Calculated properties

DD-RSH-CAM predicts that substitutional strontium on the silicon site (SrSi) in hafnon (HfSiO4) (remark: this charge state isn't settled) has a r_min(Sr–O), charge state q = +4 of 2.36 Å, a Sr off-site displacement, q = +4 of 1.06 Å, a r_min(Sr–O), charge state q = +3 of 2.27 Å, a Sr off-site displacement, q = +3 of 0.94 Å, a r_min(Sr–O), charge state q = +2 of 2.26 Å and a Sr off-site displacement, q = +2 of 0.79 Å.